DFT results

## dizirconium silicide (Zr2Si) (space group I4/mcm), (103) surface
r2SCAN meta-GGA results
WF: 3.59 eV

## Ti4Zn3Al (space group Pmmm)
r2SCAN, from the Fermi surface results
average plasma frequency: 4.07 eV

## Ti3Pd2 (space group P4/mmm), (110) surface
r2SCAN meta-GGA results
surface energy per unit area: 1.84 J/m2

## MnCo3Ge2 (space group P-3m1)
r2SCAN meta-GGA results
magnetic moment: 1.03 μB/atom